P-3m1 La2O3(0001) on Fm-3m Au(100)
functional: r²SCAN+rVV10
remark: this method missed its lab check
film material's bulk k-value (static, out-of-plane): 24.9
bulk-crystal electronic permittivity of the film material in the film's out-of-plane direction: 4.42

cubic ZrO2(111) (distorted by relaxation)/WN(0001) junction
functional: r²SCAN+rVV10
remark: this method missed its lab check
film material's bulk k-value (static, out-of-plane): 37.8
bulk-crystal electronic permittivity of the film material in the film's out-of-plane direction: 5.33

cubic HfO2(110) (distorted by relaxation)/TiAl(101) junction, which rearranged
functional: r²SCAN+rVV10
remark: this method missed its lab check
film material's bulk k-value (static, out-of-plane): 31.9
bulk-crystal electronic permittivity of the film material in the film's out-of-plane direction: 4.93

BaF2(110)/HfS2 monolayer junction
functional: r²SCAN+rVV10
remark: this method missed its lab check
film material's bulk k-value (static, out-of-plane): 7.33
bulk-crystal electronic permittivity of the film material in the film's out-of-plane direction: 2.30